Simulation summary

- Fe2Co5 [C2/m]: EAM (force field) Voigt–Reuss–Hill shear modulus 46.94 GPa, E_VRH 128.3 GPa, polycrystalline Poisson's ratio ν (Hill average) 0.366, polycrystalline longitudinal sound velocity 5.093 km/s, transverse wave speed cT in a polycrystalline solid 2.340 km/s, θD from the mean sound velocity 350.4 K